Simulation summary

[r2SCAN] Sc2ZrN2 (scandium zirconium nitride) (R-3m), (11-20) surface plane, 8.0 Å film: specific surface energy = 2.16 J/m²
[TM] Hf2PtS3Se3, neutral V_S center (site 1 of 3) in a sheet, 27-atom cell: valence band maximum below the vacuum level = 5.79 eV